First-principles data

monoclinic VNbO4 in P2_1, monoclinic, uniaxial strain ∥ [100]: +3% | PBEsol | magnetic moment 0.33 μB/atom
In2SeS, freestanding sheet, isotropic in-plane strain of +2% | PBEsol (remark: doubtful) | conduction band minimum below the vacuum level 4.99 eV
Ta4AlC3 MAX phase, (0001) plane strained biaxially by +2.4%, remaining dimensions unchanged | r²SCAN (remark: doubtful) | total energy per atom referenced to zero strain 26.96 meV per atom
Au4In7Sb in Amm2, -1.5% uniaxial strain along [010] | PBEsol | maximum first-shell Sb–neighbour separation r_max 2.861 Å | average lateral strain 0.507 %
vacancy-ordered double perovskite Rb2TeCl6 in Fm-3m | PBE | conduction-band effective mass 0.67 m_e
orthorhombic MnFeCo3Pd3 in Pmmm, orthorhombic, sheared by +1.5% between the [100] and [001] axes | optB88-vdW | density of states within about 0.2 eV of the Fermi energy 1.181 states/eV per atom | spin polarisation near the Fermi level -13.95 % | highest spin moment of any atom 2.909 μB
monoclinic Zr2Ta3C5 in C2/m, monoclinic, biaxial ε∥ = +0.75%, (001) plane | PBEsol | unit-cell parameter a 10.69 Å | unit cell dimension b 3.225 Å | unit-cell parameter c 7.834 Å | theoretical density 11.13 g/cm3 | average nearest-neighbor distance ⟨dNN⟩ 2.239 Å | distance from carbon to the closest atom in its first coordination shell 2.219 Å
rhombohedral Al5P2As3 in R3m, rhombohedral, biaxial ε∥ = +0.5%, (0001) plane | PBE+D3(BJ) | mean atomic volume 22.0 Å³ per atom
orthorhombic LiLa4CuO8 in Cmmm, orthorhombic | vdW-DF-cx | conduction-band effective mass 2.61 m_e
monoclinic Ge5STe4 in Cm, monoclinic, biaxial ε∥ = +2.4%, (001) plane | PBE | directionally averaged hole effective mass (harmonic mean) 0.292 m_e | total energy per atom referenced to zero strain 4.963 meV per atom | avg. in-plane stress (+ = tension) 1.197 GPa
orthorhombic SnGeSe2 in Pmc2_1, orthorhombic, biaxial ε∥ = +1%, (001) plane | rev-vdW-DF2 (remark: doubtful) | conduction-band effective mass 0.26 m_e
HgGeTe2, freestanding sheet | RPBE | calculated bandgap energy 0.38 eV